Calculated properties

Task: estimate the PBEsol result for RbCuS (space group I4/mmm) (started as I-4m2).
Answer: energy relative to the I4/mmm structure 0.00 meV/atom

Q: What does RPA@r²SCAN give for Rh3Pt (space group Pm-3m)?
A: The energy relative to the I4/mmm structure is 17.87 meV/atom.